With hybrid DFT (HSE06), we obtain for the scandium niobium oxide ScNbO4 in #14 (wavelength: 193) a refractive index at 193 nm on HSE06's bands of 2.26 and a birefringence at 193 nm on HSE06's bands of 0.320.
Calculations on TaON in #29 (wavelength: 193) with hybrid DFT (HSE06) yield a refractive index at 193 nm on HSE06's bands of 2.24 and a birefringence at 193 nm on HSE06's bands of 0.190.
Calculations on the manganese tantalum oxide Mn3TaO8 in #1 (wavelength: 193) with hybrid DFT (HSE06) yield a refractive index at 193 nm on HSE06's bands of 2.21 and a birefringence at 193 nm on HSE06's bands of 0.280.
Calculations on NaNiF5 in P212121 (wavelength: 193) with hybrid DFT (HSE06) yield a refractive index at 193 nm on HSE06's bands of 1.91 and a birefringence at 193 nm on HSE06's bands of 0.339.
Calculations on MoO3 in I23 (wavelength: 193) with hybrid DFT (HSE06) yield a refractive index at 193 nm on HSE06's bands of 1.90 and a birefringence at 193 nm on HSE06's bands of 0.000.
Calculations on post-perovskite Fe2O3 in #63 (wavelength: 193) with hybrid DFT (HSE06) yield a refractive index at 193 nm on HSE06's bands of 2.09 and a birefringence at 193 nm on HSE06's bands of 0.508.
With hybrid DFT (HSE06), we obtain for the manganese palladium oxide MnPdO4 in #18 (wavelength: 193) a refractive index at 193 nm on HSE06's bands of 1.79 and a birefringence at 193 nm on HSE06's bands of 0.119.
Calculations on CaSmFeO4 in Aem2 (wavelength: 193) with hybrid DFT (HSE06) yield a refractive index at 193 nm on HSE06's bands of 2.09 and a birefringence at 193 nm on HSE06's bands of 0.155.